Q: What does r2SCAN + spin-orbit coupling give for KB₃SeO₇ (P2₁/c)?
A: The spin-splitting energy ΔE (VB) is 0.00 meV, the valence-band spin-splitting constant is 0.00 eV Å, the spin-splitting energy ΔE (CB) is 0.00 meV and the spin-splitting parameter α of the conduction band is 0.00 eV Å.

Task: estimate the r2SCAN + spin-orbit coupling result for C₁₃H₁₈F₃NO₄ (P2₁).
Answer: spin-splitting energy ΔE (VB) 1 meV and spin-splitting energy ΔE (CB) 0.00 meV

Q: What does r2SCAN + spin-orbit coupling give for Rb₂HI (R3̄m)?
A: The spin-splitting energy ΔE (VB) is 0.00 meV, the valence-band spin-splitting constant is 0.00 eV Å, the spin-splitting energy ΔE (CB) is 0.00 meV and the spin-splitting parameter α of the conduction band is 0.00 eV Å.

Q: What does r2SCAN + spin-orbit coupling give for KAg₂AsCl₆ (R3)?
A: The spin-splitting energy ΔE (VB) is 0.00 meV, the spin-splitting energy ΔE (CB) is 16 meV and the spin-splitting parameter α of the conduction band is 0.27 eV Å.

Task: estimate the r2SCAN + spin-orbit coupling result for Sr₂CuReN₄ (strontium copper rhenium nitride) (P2₁/m).
Answer: spin-splitting energy ΔE (VB) 0.00 meV, valence-band spin-splitting constant 0.00 eV Å, spin-splitting energy ΔE (CB) 0.00 meV and spin-splitting parameter α of the conduction band 0.00 eV Å

Q: What does r2SCAN + spin-orbit coupling give for Ba8Bi4Zr3O24 (I4/mmm)?
A: The spin-splitting energy ΔE (VB) is 0.00 meV, the valence-band spin-splitting constant is 0.00 eV Å, the spin-splitting energy ΔE (CB) is 0.00 meV and the spin-splitting parameter α of the conduction band is 0.00 eV Å.

Q: What does r2SCAN + spin-orbit coupling give for CuHg2AlTe4 (Pmn21)?
A: The spin-splitting energy ΔE (VB) is 1 meV, the valence-band spin-splitting constant is 0.29 eV Å, the spin-splitting energy ΔE (CB) is 4 meV and the spin-splitting parameter α of the conduction band is 0.57 eV Å.

Task: estimate the r2SCAN + spin-orbit coupling result for Tl₂ZnSnTe₄ (thallium zinc tin telluride) (I4̄2m).
Answer: spin-splitting energy ΔE (VB) 0.00 meV and spin-splitting energy ΔE (CB) 5 meV

Q: What does r2SCAN + spin-orbit coupling give for CsLuGeSe₃ (P2₁/m)?
A: The spin-splitting energy ΔE (VB) is 0.00 meV, the valence-band spin-splitting constant is 0.00 eV Å, the spin-splitting energy ΔE (CB) is 0.00 meV and the spin-splitting parameter α of the conduction band is 0.00 eV Å.

Q: What does r2SCAN + spin-orbit coupling give for the Sr-Sn compound Sr₂Sn (Fm3̄m)?
A: The spin-splitting energy ΔE (VB) is 0.00 meV, the valence-band spin-splitting constant is 0.00 eV Å, the spin-splitting energy ΔE (CB) is 0.00 meV and the spin-splitting parameter α of the conduction band is 0.00 eV Å.

Q: What does r2SCAN + spin-orbit coupling give for Cd2ZnAsI3 (Pm)?
A: The spin-splitting energy ΔE (VB) is 0.00 meV, the valence-band spin-splitting constant is 0.25 eV Å, the spin-splitting energy ΔE (CB) is 0.00 meV and the spin-splitting parameter α of the conduction band is 0.26 eV Å.

Task: estimate the r2SCAN + spin-orbit coupling result for KNa₂ZnF₅ (potassium sodium zinc fluoride) (Immm).
Answer: spin-splitting energy ΔE (VB) 0.00 meV, valence-band spin-splitting constant 0.00 eV Å, spin-splitting energy ΔE (CB) 0.00 meV and spin-splitting parameter α of the conduction band 0.00 eV Å

Q: What does r2SCAN + spin-orbit coupling give for K₂CdO₂ (potassium cadmium oxide) (Pbcn)?
A: The spin-splitting energy ΔE (VB) is 0.00 meV, the valence-band spin-splitting constant is 0.00 eV Å, the spin-splitting energy ΔE (CB) is 0.00 meV and the spin-splitting parameter α of the conduction band is 0.00 eV Å.

Task: estimate the r2SCAN + spin-orbit coupling result for C₃H₅N₇O₂ (Cc).
Answer: spin-splitting energy ΔE (VB) 0.00 meV and spin-splitting energy ΔE (CB) 0.00 meV

Task: estimate the r2SCAN + spin-orbit coupling result for Na₂NbF₇ (sodium niobium fluoride) (C2/c).
Answer: spin-splitting energy ΔE (VB) 0.00 meV, valence-band spin-splitting constant 0.00 eV Å, spin-splitting energy ΔE (CB) 0.00 meV and spin-splitting parameter α of the conduction band 0.00 eV Å

Q: What does r2SCAN + spin-orbit coupling give for Li6OF4 (Cmcm)?
A: The spin-splitting energy ΔE (VB) is 0.00 meV, the valence-band spin-splitting constant is 0.00 eV Å, the spin-splitting energy ΔE (CB) is 0.00 meV and the spin-splitting parameter α of the conduction band is 0.00 eV Å.

Task: estimate the r2SCAN + spin-orbit coupling result for KGaPH (P3m1).
Answer: spin-splitting energy ΔE (VB) 0.00 meV and spin-splitting energy ΔE (CB) 0.00 meV

Q: What does r2SCAN + spin-orbit coupling give for Li3AgSe2 (Ibam)?
A: The spin-splitting energy ΔE (VB) is 0.00 meV, the valence-band spin-splitting constant is 0.00 eV Å, the spin-splitting energy ΔE (CB) is 0.00 meV and the spin-splitting parameter α of the conduction band is 0.00 eV Å.

Task: estimate the r2SCAN + spin-orbit coupling result for Bi₃PoCl₇ (P3m1).
Answer: spin-splitting energy ΔE (VB) 290 meV, spin-splitting energy ΔE (CB) 10 meV and spin-splitting parameter α of the conduction band 0.28 eV Å

Q: What does r2SCAN + spin-orbit coupling give for Ba₄Nb₂TeO₁₂ (R3m)?
A: The spin-splitting energy ΔE (VB) is 0.00 meV and the spin-splitting energy ΔE (CB) is 0.00 meV.

Q: What does r2SCAN + spin-orbit coupling give for Li2PbGeSe4 (I-42m)?
A: The spin-splitting energy ΔE (VB) is 0.00 meV, the valence-band spin-splitting constant is 0.10 eV Å and the spin-splitting energy ΔE (CB) is 1100 meV.

Task: estimate the r2SCAN + spin-orbit coupling result for C₁₈H₁₄Cl₂PdS₂ (P1̄).
Answer: spin-splitting energy ΔE (VB) 0.00 meV, valence-band spin-splitting constant 0.00 eV Å, spin-splitting energy ΔE (CB) 0.00 meV and spin-splitting parameter α of the conduction band 0.00 eV Å

Q: What does r2SCAN + spin-orbit coupling give for Sr₄(BO₃)₂(O₂) (P1̄)?
A: The spin-splitting energy ΔE (VB) is 0.00 meV, the valence-band spin-splitting constant is 0.00 eV Å, the spin-splitting energy ΔE (CB) is 0.00 meV and the spin-splitting parameter α of the conduction band is 0.00 eV Å.

Task: estimate the r2SCAN + spin-orbit coupling result for Cs₂TlIn₃F₁₂ (cesium thallium indium fluoride) (R3̄m).
Answer: spin-splitting energy ΔE (VB) 0.00 meV, valence-band spin-splitting constant 0.00 eV Å, spin-splitting energy ΔE (CB) 0.00 meV and spin-splitting parameter α of the conduction band 0.00 eV Å

Q: What does r2SCAN + spin-orbit coupling give for weberite-type Na₂MgInF₇?
A: The spin-splitting energy ΔE (VB) is 0.00 meV, the valence-band spin-splitting constant is 0.00 eV Å, the spin-splitting energy ΔE (CB) is 0.00 meV and the spin-splitting parameter α of the conduction band is 0.00 eV Å.

Task: estimate the r2SCAN + spin-orbit coupling result for CaPb₂S₃ (calcium lead sulfide) (Immm).
Answer: spin-splitting energy ΔE (VB) 0.00 meV, valence-band spin-splitting constant 0.00 eV Å, spin-splitting energy ΔE (CB) 0.00 meV and spin-splitting parameter α of the conduction band 0.00 eV Å

Q: What does r2SCAN + spin-orbit coupling give for BaPbCl₄ (barium lead chloride) (P4/mmm)?
A: The spin-splitting energy ΔE (VB) is 0.00 meV, the valence-band spin-splitting constant is 0.00 eV Å, the spin-splitting energy ΔE (CB) is 0.00 meV and the spin-splitting parameter α of the conduction band is 0.00 eV Å.

Q: What does r2SCAN + spin-orbit coupling give for RaSr3Cl8 (I4/mmm)?
A: The spin-splitting energy ΔE (VB) is 0.00 meV, the valence-band spin-splitting constant is 0.00 eV Å, the spin-splitting energy ΔE (CB) is 0.00 meV and the spin-splitting parameter α of the conduction band is 0.00 eV Å.

Task: estimate the r2SCAN + spin-orbit coupling result for ordered Rb₀.₅Na₁.₅S (C2/m).
Answer: spin-splitting energy ΔE (VB) 0.00 meV, valence-band spin-splitting constant 0.00 eV Å, spin-splitting energy ΔE (CB) 0.00 meV and spin-splitting parameter α of the conduction band 0.00 eV Å

Q: What does r2SCAN + spin-orbit coupling give for Zn₂GeO₄ (P4₁22)?
A: The spin-splitting energy ΔE (VB) is 1 meV and the spin-splitting energy ΔE (CB) is 0.00 meV.

Task: estimate the r2SCAN + spin-orbit coupling result for Na₂SiP₂ (Ibam).
Answer: spin-splitting energy ΔE (VB) 0.00 meV, valence-band spin-splitting constant 0.00 eV Å, spin-splitting energy ΔE (CB) 0.00 meV and spin-splitting parameter α of the conduction band 0.00 eV Å

Q: What does r2SCAN + spin-orbit coupling give for Sr₂BiSbO₆ (C2/m)?
A: The spin-splitting energy ΔE (VB) is 0.00 meV, the valence-band spin-splitting constant is 0.00 eV Å, the spin-splitting energy ΔE (CB) is 0.00 meV and the spin-splitting parameter α of the conduction band is 0.00 eV Å.